PBE gives S substituting for N (site 1 of 4) in alpha-Si3N4 [P31c] (1 in 16) a total magnetization of the cell of 0.999 Bohr magnetons and a largest local magnetic moment (spin contribution) of 0.121 Bohr magnetons.
LDA predicts that a phosphorus dopant on a sulfur site (next to 1 Zn) in Y4MgZnS8 [F-43m] (12.5% P) (remark: doubtful) has a total magnetization of the cell of 0.045 Bohr magnetons and a largest local magnetic moment (spin contribution) of 0.011 Bohr magnetons.